formula & symmetry & case & method & density of states within about 0.2 eV of the Fermi level [states/eV per atom] & energy relative to the unstrained cell [meV/atom] & uniaxial stress, positive in tension [GPa] \\
\hline
tetragonal W7Nb & P4/mmm, #123 & +3.6% uniaxial strain along [110], other dimensions held & HSE06 & 0.284 & 33.66 & 17.86 \\